Computed values

We ran PET-OMat-S (machine-learned potential) on Au3Li4 in Immm, #71 (remark: without LO-TO splitting) and found that its top optical phonon is 413 cm-1.
When CmSe2 in P4/nmm, #129 is calculated with DFT-PBEsol, the net moment is 2.30 μB/atom.